ωB97M-V//ωB97X-D3(BJ) run on gas-phase dissociation TaEtCl3 → TaCl3 + C2H5 (remark: not checked against measurements; a ground state's spin is unsure; spin-contaminated) finished: bond strength (BDE, 0 K) = 2.65 eV
r2SCAN+rVV10 run on a-Si2N2O, reaction Si-O + HBr → Si-Br + H-O of one molecule with one Si-O bond, one bond selected for low TS and product energies, r = 1.63 Å, CN(attacked Si) = 3 O + 1 N, CN(leaving O) = 2 Si, angle at the leaving atom 120° (remark: this method missed its lab check on reaction energies; a learned potential made the glass; the attacked bond doesn't fully break) finished: ΔGr (T = 25 °C, pi = 1 bar for every gas) = 0.46 eV, ΔGr (T = 400 °C, pi = 1 bar for every gas) = 1.07 eV, ΔGr (T = 900 °C, pi = 1 bar for every gas) = 1.86 eV